First-principles data

wurtzite BeO (P6<sub>3</sub>mc, #186), Zn in an interstitial position; DFT-r2SCAN (remark: the spin is unsure; a lower state may be missing; the guest may have taken a host atom's site); unpaired electrons (charge +2): 0.0; unpaired electrons (charge +1): 1; local moment on the Zn atom (charge +1, in its PAW sphere): 0.14 μB
Be-substituted polar orthorhombic ZrO<sub>2</sub> with Be on 3.12% of cation sites and 1.56% of the O sites vacant to compensate it, (111) film at 0% biaxial strain, one quasi-random Zr31BeO63 cell, single domain, axis 1 the long one and 3 along the polarization as counted from fluorite; DFT (LDA) (remark: not checked against measurements; functionals disagree widely); piezoelectric constant d33,f of a clamped film (along its normal): 0.18 pm/V